First-principles data

compound; symmetry; theory; remark; result
CuPd4In; Cmmm; vdW-DF-cx; -; calculated bandgap 0.00 eV
C5H4N2O3Te2; P-1; HSE06+D3(BJ); doubtful; reciprocal of the direction-averaged inverse hole effective mass 2.066 m_0
TlInSn2Bi2; Cm; PBEsol; -; "theoretical density 9.521 g/cm3; nearest-neighbor distance averaged over all atoms 3.326 Å; length of lattice vector a 11.77 Å; length of lattice vector b 13.55 Å; c-axis lattice parameter 10.34 Å; conventional unit-cell parameter β 124.5 deg"
PuRu3B2; P6/mmm; PBEsol; -; "isotropic aggregate VS 3.175 km/s; Debye characteristic temperature from elastic data 451.6 K"